DFT (r2SCAN) gives a Zn atom (bonded to 4 O; 3.33 Å from the defect) at an O vacancy (charge +2; the missing O was bonded to 2 Ga and 1 Zn; nearest metals Ga at 1.9 Å, Zn at 2.2 Å, Zn at 3.3 Å, Zn at 3.5 Å and Zn at 3.5 Å) in amorphous Ga-Zn-O with Ga:Zn = 1:5 (remark: not checked against measurements; a learned potential made the glass; includes a lasting rearrangement of the glass; without the cell's charged background, about 0.2 eV higher per unit of positive charge; with the core hole its sign may differ) a Zn 1s binding energy shift in the initial-state approximation, relative to the Zn mean in the pristine film of -0.19 eV and a ΔE_B(Zn 1s, initial state) with respect to the same site in the defect-free cell of -0.02 eV.